According to r²SCAN, tetragonal SrYAg2 (space group No. 123) has a reflectance dip wavelength of 570 nm and a reflectance at the local minimum of the reflection spectrum of 35 %. According to r²SCAN, tetragonal La2Pd3CuSb4 (space group No. 115) has a reflectance dip wavelength of 740 nm and a reflectance at the local minimum of the reflection spectrum of 46 %. At the r2SCAN+U level, Ho2Fe2O7 (space group Fd-3m) shows a reflectance dip wavelength of 610 nm and a reflectance at the local minimum of the reflection spectrum of 13 %. According to r²SCAN, Sc4SiN3 (space group P63/mmc) has a reflectance dip wavelength of 500 nm and a reflectance at the local minimum of the reflection spectrum of 32 %. At the r²SCAN level, orthorhombic TaCoPd (space group No. 63) shows a reflectance dip wavelength of 440 nm and a reflectance at the local minimum of the reflection spectrum of 52 %. According to r²SCAN, cubic BaSrAgSn (space group No. 216) has a reflectance dip wavelength of 620 nm and a reflectance at the local minimum of the reflection spectrum of 36 %. According to r²SCAN, tetragonal LaPdAl3 (space group No. 119) has a reflectance dip wavelength of 680 nm and a reflectance at the local minimum of the reflection spectrum of 48 %. According to r²SCAN, cubic TaRuIrZn (space group No. 216) has a reflectance dip wavelength of 480 nm and a reflectance at the local minimum of the reflection spectrum of 45 %.